First-principles data

monoclinic ordered Sc₀.₁₂₅Al₀.₈₇₅N [Cm, monoclinic], Y_{Sc} defect, ordered phase of the alloy by DD-RSH-CAM → shortest Y–N separation, defect charge +2 2.10 Å, distance of the Y atom from the lattice site, charge +2 0.15 Å, shortest Y–N separation, defect charge +1 2.13 Å, distance of the Y atom from the lattice site, charge +1 0.14 Å